Formula, Symmetry, Theory, Remark, Mean distance from the Cd site to its 6 nearest neighbours [Å]
CdBiS2I, "C2/m, monoclinic", HSE06, -, 2.830
BaSrCdB2O6, "Cm, monoclinic", r²SCAN, -, 2.307
RbLiCdF6, "P312, trigonal", r²SCAN, doubtful: two programs disagree under PBEsol, 2.061
Cs2Cd2BrCl5, Cm, r²SCAN, -, 2.693
BaCd2Pb3S6, "C2/m, monoclinic", r²SCAN, -, 2.813
Cd6S3Se2Te, "C2/m, monoclinic", r²SCAN, -, 2.824
CdThBr6, C2/m, r2SCAN+D3(BJ), -, 2.785
ordered Mg0.75Cd0.25O, "C2/m, monoclinic", r²SCAN, -, 2.290
Mg5CdO6, "P2/m, monoclinic", r²SCAN, -, 2.272
ordered CdSe0.8Te0.2, "C2/m, monoclinic", r²SCAN, -, 2.888